- Ni3Cd4Sn3 [#229]: DFT (PBE) lattice constant a 9.230 Å